Calculated properties

hexagonal VPt2Sb3 in P63/mmc, #194 by r2SCAN+rVV10 -> maximum local magnetic moment 2.31 μB, volume magnetization μ0M 0.00 T, magnitude of the spin polarization at the Fermi level 0.00 %, energy of the lowest non-ferromagnetic order relative to the ferromagnetic state -14 meV per magnetic atom